First-principles data

- GeLi2PbS3Se (Cm, #8): DFT (PBEsol) heat of formation -0.81 eV atom⁻¹
- AsB3N2 (R32, #155), -2.25% (0001) biaxial strain, out-of-plane dimension fixed: r²SCAN+rVV10 mean nearest-neighbour distance 1.529 Å, shortest N nearest-neighbour distance 1.423 Å, maximum distance from N to its first-shell neighbors 1.439 Å